compound, space group, case, functional, remark, result, experimental value
CdAuRbS2(001) slab, "Pcca, #54", t_film = 13.9 Å, vdW-DF3-opt1, doubtful: it includes the strain energy of another functional's geometry, surface energy 0.63 J/m², -
Al3InP3Sb, "R3m, #160", "neutral Al monovacancy (next to 1 P and 3 Sb), 32-atom supercell, referenced to the pure elements", vdW-DF2, doubtful: it includes the strain energy of another functional's geometry, formation energy 1.49 eV, -
Pt3Pd3FeCr, "Amm2, #38", -, MACE-MPA-0 (machine-learned potential), -, shear modulus (Hill average) 87.77 GPa; Young's modulus (Hill average) 229.9 GPa; highest zone-centre vibration of the computed cell 206.4 cm⁻¹; energy of mixing from CrFePt6 and CrFePd6 in the P4/mmm structure -17.53 meV/atom; Poisson's ratio (Hill average) 0.310; longitudinal speed of sound in a polycrystal 4.767 km/s, -
Zn2SeTe, "I-42d, #122", -, Stillinger-Weber (force field), without LO-TO splitting, highest zone-center phonon 318 cm⁻¹, -
PbBiHgHf6, "P-6, #174", -, LDA, -, density of states within about 0.4 eV of the Fermi level 0.679 states/eV per atom, -
Ga3AlP3As, Pmm2, "neutral As-on-P antisite (site 4 of 6), 32-atom cell, from the pure elements", r2SCAN+D3(BJ)-ATM, -, formation energy 0.23 eV, -
Pt2B, "P6_3/mmc, #194", "F dopant on a B site, 1 of 8 replaced", r2SCAN, -, lattice constant a 2.943 Å; lattice constant c 10.36 Å; mean distance from the doped site to its 6 nearest neighbours 2.343 Å; change in volume per atom 1.299 %, -
HgS (mercury sulfide), "P4_2/mnm, #136", "neutral S monovacancy, cell size N_atoms = 32", HSE06, -, calculated widest gap near the Fermi level 1.318 eV; calculated gap between filled and empty levels 1.318 eV, "undoped HgS (cinnabar (alpha), P3121): band gap = 2.1 eV (direct)"
Sr2Ta2O7 (strontium pyrotantalate), "C2/m, #12", "(110) facet, t_film = 5.6 Å", PBEsol, -, surface energy 0.67 J/m², -
Ca2HfZr3Ir4, C222, -, BEEF-vdW, -, density of states within about 0.4 eV of the Fermi level 0.656 states/eV per atom; energy of mixing from CaHf2Ir2 and CaZr2Ir2 in the I4/mmm structure 0.699 meV/atom, -
Ta5Zr3C8, "Cm, #8", "neutral Ta monovacancy (site 4 of 5), 48-atom supercell, referenced to the pure elements", HSE06, doubtful: it includes the strain energy of another functional's geometry, formation energy 6.43 eV, -
Sn2Sc6N, "Fm-3m, #225", -, PET-MAD-S 1.6 (machine-learned potential), -, volume 20.0 Å³ per atom, -